Computed values

| Compound | Space group | System | Functional | Result |
|---|---|---|---|---|
| orthorhombic CaAg2Bi2 | Cmcm | - | r2SCAN+rVV10 | elastic stiffness C44 17.3 GPa; elastic stiffness C55 27.5 GPa; elastic stiffness C66 14.7 GPa |
| orthorhombic BaSrCuGe2Si | Fmmm | - | r2SCAN | E_form -0.58 eV atom⁻¹ |
| A-site-ordered perovskite CaCu3Ru4O12 | - | - | r2SCAN | density of states at the Fermi energy 0.31 per eV per atom |
| Pd6Cu2Si | P42/mnm | - | r2SCAN | mean atomic volume 13.8 Å^3/atom |
| monoclinic Y2Ru2Si2C | C2/m | - | r2SCAN | E_form -0.85 eV atom⁻¹ |
| orthorhombic Mg5Ag2Ga | Pbam | - | r2SCAN | bulk modulus B0 56 GPa |
| Sc5NiGa2 | Pbam | - | r2SCAN | real relative permittivity (n² − k²) at 633 nm -1.9; imaginary part of the dielectric function at 633 nm 15 |
| trigonal CdRu2O6 | P-31m | - | r2SCAN shifted to the HSE06 gap | theoretical excess of the optical onset over the energy gap 0.01 eV; direct absorption onset at α = 10 μm⁻¹ 2.33 eV; direct absorption coefficient at 589 nm 4.7 per μm; theoretical maximum power conversion efficiency of a 0.5 μm thick solar cell from direct absorption 25.3 % |
| post-perovskite NaZnF3 | Cmcm | - | r2SCAN | average Bader volume per Na atom 7.8 Å3; average Bader volume per Zn atom 8.5 Å3; average Bader volume per F atom 13.3 Å3 |
| tetragonal ordered SrCu2Ge1.5Si0.5 | P-4m2 | - | r2SCAN | wavelength of the dip in reflectivity 440 nm; reflectance at the dip 27 % |
| monoclinic La4IrPd | P21/m | - | r2SCAN | ρλ along the worst axis 22.1 ×10⁻¹⁶ Ω m² |
| monoclinic KUBS4 | P21/m | - | r2SCAN shifted to the HSE06 gap | static index of refraction (electronic only) 2.32; electronic part of the relative permittivity (εel) 5.40; optical constant n at 589 nm 2.55; birefringence Δn at long wavelengths 0.201; Δn at 589 nm 0.334; direct absorption onset at α = 1 μm⁻¹ 2.21 eV |
| ScNi12Sn3 | P4/mmm | - | r2SCAN | N(EF) with SOC 0.58 per eV per atom |
| tetragonal CaYRhPd | P4mm | - | r2SCAN | mean atomic volume 20.8 Å^3/atom |
| orthorhombic Nb2Sb2S7 | Imm2 | - | HSE06 | theoretical minimum direct band gap 1.03 eV; theoretical electronic band gap Eg with SOC included 0.79 eV; theoretical Eg^dir (with SOC) 0.99 eV |
| orthorhombic Sr6CuZn | Amm2 | - | r2SCAN | net spin moment 0.01 μB/atom |
| tetragonal Ca2Mg | P4/mmm | - | r2SCAN | elastic stiffness C11 34.9 GPa; elastic stiffness C12 14.6 GPa; elastic stiffness C13 18.9 GPa; elastic stiffness C33 29.0 GPa; elastic stiffness C44 23.2 GPa; elastic stiffness C66 19.9 GPa |
| Pd3In2Se2 | R-3m | - | r2SCAN | average QTAIM charge of Pd -0.22 e; average QTAIM charge of In 0.77 e; average QTAIM charge of Se -0.45 e |
| tetragonal Fr2CuMnCl6 | I4/mmm | - | r2SCAN with spin–orbit coupling | μ_orb of Cu (spins ∥ c) 0.066 μ_B; orbital moment μL of Cu with magnetisation parallel to [110] 0.022 μ_B |
| orthorhombic CrRhIr2 | Amm2 | - | r2SCAN | Cr–Ir nearest-neighbor distance 2.65 Å; Cr–Rh nearest-neighbor distance 2.66 Å |
| orthorhombic Ti2Pd2Au | Cmcm | - | r2SCAN | elastic stiffness C11 249 GPa; elastic stiffness C12 132 GPa; elastic stiffness C13 111 GPa; elastic stiffness C22 274 GPa; elastic stiffness C23 112 GPa; elastic stiffness C33 272 GPa |
| rhombohedral Mg2Rh3In2 | R-3m | - | r2SCAN | bulk modulus B0 113 GPa |
| tetragonal SrCo2B2 | I4/mmm | - | r2SCAN | bulk modulus B0 110 GPa |
| monoclinic Ba2CoIr3O12 | C2/m | 193Ir nuclear gamma resonance (NGR) spectrum | r2SCAN | mean IS (vs. metallic Ir) 0.36 mm/s |